DFT results

1. Ta2O3F3 (space group #166), element: Ta: DFT-r2SCAN mean screening shift of Ta 4f7/2 -0.32 eV